{"formula": "Si0.5Ge0.5(100)-(2×1) with one Cl per dimer atom", "case": "etch step H(g) → H (on its neighbour Si), with the surface's Si-Si parted (the first reaction of H• near the Si-Si back bond of (*GeCl)(*Si)2SiCl), near the site: one Si atom starts bonded to Si at 2.36, Si at 2.36, Si at 2.39, Ge at 2.41 Å, 1.22 nm² cell", "xc": "r2SCAN+rVV10", "remark": "one random arrangement of the alloy", "zero-point vibrational energy correction to the adsorption energy before reaction [eV]": 0.03, "zero-point energy correction to the reaction energy, from separated reactants to product [eV]": 0.19}
{"formula": "hydroxylated bixbyite In2O3(111), with 3.4 bridging OH per nm²", "case": "reaction OH* + H2O2 → OOH* + H2O (surface group's replacement), 1.78 nm² cell", "xc": "r2SCAN+rVV10", "ΔE_ZPE of adsorption, prior to reaction [eV]": 0.08, "change in zero-point energy from the separated reactants to the separated products [eV]": -0.03}
{"formula": "clean aluminum (111) surface", "case": "reaction WF6 → WF5* + F* (dissociative adsorption), surface supercell of 1.10 nm²", "xc": "r2SCAN+rVV10", "ΔE_ZPE of adsorption, prior to reaction [eV]": -0.05, "zero-point energy correction to the reaction energy from the separated reactants to the product [eV]": -0.02}
{"formula": "clean molybdenum (110) surface", "case": "reaction B2H6 → H* + B2H5* (dissociative adsorption), surface supercell of 1.12 nm²", "xc": "r2SCAN+rVV10", "ΔE_ZPE of adsorption, prior to reaction [eV]": -0.08, "zero-point energy correction to the reaction energy from the separated reactants to the product [eV]": -0.10}
{"formula": "hydroxylated ZrO2(-111) of the monoclinic phase, with 2.3 terminal and 2.3 bridging OH groups and 2.3 H2O per nm²", "case": "reaction O-H* + WF6 → O-WF5* + HF (first ligand exchange), simulation cell of area 1.33 nm²", "xc": "r2SCAN+rVV10", "ΔE_ZPE for reactant adsorption before reaction [eV]": 0.10, "ZPE(separated products) − ZPE(separated reactants) [eV]": -0.05}
{"formula": "bare Ge(100), with buckled dimers (p(2×2))", "case": "reaction WF6 → WF5* + F* (dissociative adsorption), 1.28 nm² cell", "xc": "r2SCAN+rVV10", "ΔE_ZPE of adsorption, prior to reaction [eV]": 0.02, "zero-point energy correction to the reaction energy from the separated reactants to the product [eV]": 0.01}